First-principles data

compound, symmetry, case, expt., theory, remark, result
VRhSn, F4̄3m, -, -, GW (G0W0@r2SCAN), -, calculated band gap 0.8 eV
ordered Sc₀.₅Al₀.₅N, I4₁/amd, -, -, PBE0, -, calculated band gap 2.8 eV
In₄NP₂Sb, P3m1, -, -, r2SCAN+SOC, -, volume 25 Å³ per atom
rocksalt GaN, -, -, GaN (P63mc): band gap 3.39 eV (300 K), DSH, -, calculated smallest direct gap 4.303 eV
Ba5SSe4, Immm, -, -, optPBE-vdW, -, calculated band gap 2.1 eV
Sc₂MnNi₂Sn, P3̄m1, on the lattice of Sc2MnRu2Sn, -, r2SCAN+rVV10, -, magnetic moment 0.7 μB per atom
Sc2CdGa, Immm, -, -, HSE06, -, volume 20 Å³ per atom
TaW₃CN₃, P3m1, -, -, LDA, doubtful: it includes the strain energy of another functional's geometry, formation energy -0.5 eV per atom